According to r²SCAN+rVV10, PtRh5Te12 (platinum rhodium telluride) (space group C2/m, #12) has a plasma frequency of 3.42 eV, a r.m.s. Fermi speed of 5.01 ×10⁵ m/s, a bulk resistivity × electron mean free path of 22.7 ×10⁻¹⁶ Ω m², a minimum plasma energy ħω_p of 1.94 eV, a largest intraband plasma frequency of 4.01 eV and a ρ × λ (best axis) of 16.7 ×10⁻¹⁶ Ω m².
According to r2SCAN, Sc3Se2S (space group Immm, #71) has a plasma frequency of 4.40 eV, a r.m.s. Fermi speed of 5.38 ×10⁵ m/s, a bulk resistivity × electron mean free path of 14.7 ×10⁻¹⁶ Ω m², a minimum plasma energy ħω_p of 2.33 eV, a largest intraband plasma frequency of 5.79 eV and a ρ × λ (best axis) of 8.86 ×10⁻¹⁶ Ω m².
At the r²SCAN+rVV10 level, Y8Sn3BiTe4 (yttrium tin bismuth telluride) (space group R-3m, #166) shows a plasma frequency of 2.76 eV, a r.m.s. Fermi speed of 6.94 ×10⁵ m/s, a bulk resistivity × electron mean free path of 45.3 ×10⁻¹⁶ Ω m², a minimum plasma energy ħω_p of 2.72 eV, a largest intraband plasma frequency of 2.77 eV and a ρ × λ (best axis) of 44.6 ×10⁻¹⁶ Ω m².
According to r2SCAN, SrRh2Ga3 (space group P6/mmm) has a plasma frequency of 4.45 eV, a r.m.s. Fermi speed of 5.23 ×10⁵ m/s, a bulk resistivity × electron mean free path of 14.2 ×10⁻¹⁶ Ω m², a minimum plasma energy ħω_p of 3.61 eV, a largest intraband plasma frequency of 5.78 eV and a ρ × λ (best axis) of 9.01 ×10⁻¹⁶ Ω m².
At the r2SCAN level, La3Pt4In2Ge2 (lanthanum platinum indium germanide) (space group P-3m1, #164) shows a plasma frequency of 3.29 eV, a r.m.s. Fermi speed of 4.92 ×10⁵ m/s, a bulk resistivity × electron mean free path of 23.3 ×10⁻¹⁶ Ω m², a minimum plasma energy ħω_p of 1.10 eV, a largest intraband plasma frequency of 3.95 eV and a ρ × λ (best axis) of 16.2 ×10⁻¹⁶ Ω m².
At the r2SCAN level, ScCuBeP2 (scandium copper beryllium phosphide) (space group P3m1, #156) shows a plasma frequency of 0.88 eV, a r.m.s. Fermi speed of 2.89 ×10⁵ m/s, a bulk resistivity × electron mean free path of 191 ×10⁻¹⁶ Ω m², a minimum plasma energy ħω_p of 0.88 eV, a largest intraband plasma frequency of 0.89 eV and a ρ × λ (best axis) of 185 ×10⁻¹⁶ Ω m².
According to r2SCAN, intermetallic HfZrTi (space group P63/mmc, #194) has a plasma frequency of 2.99 eV, a r.m.s. Fermi speed of 3.11 ×10⁵ m/s and a bulk resistivity × electron mean free path of 18.4 ×10⁻¹⁶ Ω m².
At the r2SCAN level, intermetallic LaNi2In2 (space group C2/m, #12) shows a plasma frequency of 3.98 eV, a r.m.s. Fermi speed of 4.78 ×10⁵ m/s, a bulk resistivity × electron mean free path of 15.7 ×10⁻¹⁶ Ω m², a minimum plasma energy ħω_p of 3.68 eV, a largest intraband plasma frequency of 4.46 eV and a ρ × λ (best axis) of 13.4 ×10⁻¹⁶ Ω m².
According to r2SCAN, CuNi5Se8 (copper nickel selenide) (space group F-43m, #216) has a plasma frequency of 2.81 eV, a r.m.s. Fermi speed of 3.25 ×10⁵ m/s, a bulk resistivity × electron mean free path of 22.5 ×10⁻¹⁶ Ω m² and a spin polarization P of the electric current of 59 %.
At the r2SCAN level, Mn4CoZnN2 (manganese cobalt zinc nitride) (space group P-6m2, #187) shows a plasma frequency of 1.66 eV, a r.m.s. Fermi speed of 2.01 ×10⁵ m/s, a bulk resistivity × electron mean free path of 39.7 ×10⁻¹⁶ Ω m², a minimum plasma energy ħω_p of 1.26 eV, a largest intraband plasma frequency of 1.82 eV and a ρ × λ (best axis) of 33.8 ×10⁻¹⁶ Ω m².
At the r2SCAN level, Pt4GaGe (space group P4/mmm) shows a plasma frequency of 6.00 eV, a r.m.s. Fermi speed of 12.6 ×10⁵ m/s, a bulk resistivity × electron mean free path of 17.8 ×10⁻¹⁶ Ω m², a minimum plasma energy ħω_p of 5.99 eV, a largest intraband plasma frequency of 6.00 eV and a ρ × λ (best axis) of 17.8 ×10⁻¹⁶ Ω m².
According to r2SCAN, PuZrN2Te (space group P21/m, #11) has a plasma frequency of 0.44 eV, a r.m.s. Fermi speed of 1.37 ×10⁵ m/s, a bulk resistivity × electron mean free path of 393 ×10⁻¹⁶ Ω m², a minimum plasma energy ħω_p of 0.18 eV, a largest intraband plasma frequency of 0.60 eV and a ρ × λ (best axis) of 218 ×10⁻¹⁶ Ω m².
At the r2SCAN level, intermetallic SrAu2GaAl (space group P4/nmm, #129) shows a plasma frequency of 5.06 eV, a r.m.s. Fermi speed of 7.12 ×10⁵ m/s, a bulk resistivity × electron mean free path of 14.2 ×10⁻¹⁶ Ω m², a minimum plasma energy ħω_p of 3.76 eV, a largest intraband plasma frequency of 5.60 eV and a ρ × λ (best axis) of 11.2 ×10⁻¹⁶ Ω m².
According to r²SCAN+rVV10, HgSbP (space group P3m1) has a plasma frequency of 5.54 eV, a r.m.s. Fermi speed of 10.6 ×10⁵ m/s, a bulk resistivity × electron mean free path of 17.7 ×10⁻¹⁶ Ω m², a minimum plasma energy ħω_p of 5.24 eV, a largest intraband plasma frequency of 6.09 eV and a ρ × λ (best axis) of 15.4 ×10⁻¹⁶ Ω m².
At the r2SCAN level, intermetallic YPt4 (space group Imma, #74) shows a plasma frequency of 4.27 eV, a r.m.s. Fermi speed of 4.31 ×10⁵ m/s, a bulk resistivity × electron mean free path of 13.2 ×10⁻¹⁶ Ω m², a minimum plasma energy ħω_p of 2.79 eV, a largest intraband plasma frequency of 5.35 eV and a ρ × λ (best axis) of 9.00 ×10⁻¹⁶ Ω m².
According to r2SCAN, Zr4SnSbN2 (space group P-6m2) has a plasma frequency of 4.71 eV, a r.m.s. Fermi speed of 5.32 ×10⁵ m/s, a bulk resistivity × electron mean free path of 13.7 ×10⁻¹⁶ Ω m², a minimum plasma energy ħω_p of 3.24 eV, a largest intraband plasma frequency of 5.30 eV and a ρ × λ (best axis) of 10.7 ×10⁻¹⁶ Ω m².